{"compound": "LaCu2Sb2", "space_group": "P4/nmm", "method": "r2SCAN+rVV10", "bulk modulus [GPa]": 84}
{"compound": "Co3Al2Si3O12", "space_group": "Ia-3d", "method": "r2SCAN+U", "modulus of rigidity [GPa]": 95, "elastic modulus [GPa]": 244}
{"compound": "spiroffite (Mn2Te3O8)", "system": "(111) face", "method": "r2SCAN+U", "surface formation energy [J m⁻²]": 0.40}
{"compound": "Ca3Pr3Si4", "space_group": "Amm2", "method": "r2SCAN", "modulus of rigidity [GPa]": 43, "elastic modulus [GPa]": 103}
{"compound": "trigonal Ba1 Cu2 Ge1 S4", "space_group": "P3_121", "method": "TASK", "theoretical E_g,dir^TASK − E_g,fund^TASK [eV]": 0.12}
{"compound": "trigonal I1 Nd1 Pt1", "space_group": "P-3m1", "system": "temperature: 300", "method": "r2SCAN+rVV10", "c-axis lattice thermal conductivity at room temperature from the Boltzmann transport equation with r2SCAN [W m⁻¹ K⁻¹]": 0.51}
{"compound": "orthorhombic Fe1 P4", "space_group": "C222_1", "method": "HSE06", "theoretical band-gap energy [eV]": 1.85, "measured": "Fe1 P4 (monoclinic, P21/c): band gap = 0.32 eV (300 K, thermal gap, twice the resistivity activation energy, resistivity vs temperature)"}
{"compound": "orthorhombic Ni2 O4 Ti1", "space_group": "Cmmm", "method": "r2SCAN", "average volume per atom [Å^3/atom]": 10.3}